crystal & case & functional & remark & result \\
\hline
amorphous GeS2 network & one N2 molecule, at the limiting aperture of a single model cell, centered 2.5 Å from the closest atom of the undeformed glass, with a nearest contact of 2.93 Å from diffusant N to network S & transition-state theory on r2SCAN+rVV10 & not checked against measurements; a learned potential made the glass; uncertain by an order of magnitude or more; a real film may be far more permeable & log₁₀[P/(mol m⁻¹ s⁻¹ Pa⁻¹)] (that cell, dilute gas, 25 °C) -23.5; log₁₀[P/(mol m⁻¹ s⁻¹ Pa⁻¹)] (that cell, dilute gas, 200 °C) -20.2; log₁₀[P/(mol m⁻¹ s⁻¹ Pa⁻¹)] (that cell, dilute gas, 400 °C) -18.5 \\
1,3-CHD_ads → cyclo[CH2CHCHCHCHCH]_ads + H_ads on the (111) facet of Cu & chd: 1,3-cyclohexadiene & harmonic transition-state theory on rev-vdW-DF2 & this method missed its lab check on barriers & log10(k_f/s⁻¹) at 200 °C 6.5; log10(k_f/s⁻¹) at 300 °C 7.5; log10(k_f/s⁻¹) at 400 °C 8.3; log10(k_rev/s⁻¹) at 300 °C, per site at unit coverages 7.6; common logarithm of the reaction probability per molecule striking the surface from the gas at 300 °C -3.1 \\